Computed values

When a C atom (in C6H16HfN2O; bonded to 3 H and N; one of 2 alike) of the adsorbed product of the step O-Hf(NEtMe)3* + O → O-HfO(NEtMe)2* + NEtMe (earlier: Hf(NEtMe)4 binds at O-H and loses NEtMe as HNEtMe) on α-cristobalite SiO2(101) with 4.9 single silanols per nm² (coverage 0.61 per nm²) is calculated with r²SCAN ΔSCF on r²SCAN+rVV10 geometries (remark: not checked against measurements; the product may have lower forms), the core-level C 1s binding-energy shift relative to C bonded to 3 H and N in gaseous Hf(NEtMe)4, a mean over 4 such atoms is 0.50 eV, the ΔBE_initial(C 1s) vs. C bonded to 3 H and N in gas-phase Hf(NEtMe)4, 4-atom mean is 1.11 eV and the screening contribution to the C 1s CLS relative to gas-phase TEMAHf (C bonded to 3 H and N, averaged over 4 such atoms) is -0.61 eV.